zinc blende cadmium sulphide in F-43m was studied in PBE+D3 (remark: doubtful: it includes the strain energy of another functional's geometry), where its total energy with respect to the R3m structure (form 1) equals 0.28 meV/atom. Within r²SCAN, wurtzite zinc sulphide in P6<sub>3</sub>mc (wurtzite-type initial configuration) (remark: doubtful: it includes the strain energy of another functional's geometry) is found to have a total energy with respect to the R3m structure (form 1) of 1.65 meV/atom.